First-principles data

According to TASK, an O vacancy near the interface of SiO2 on the polar faces of Al0.25Ga0.75N (1.0 Å into the amorphous SiO2 from interface 1, the metal face, (0001), of Al0.25Ga0.75N against SiO2) (remark: one site in one model; the same calculation in HSE06 missed its lab check) has a trap energy ET − EV for the 0/-2 transition, with respect to the Al0.25Ga0.75N valence band of 3.68 eV.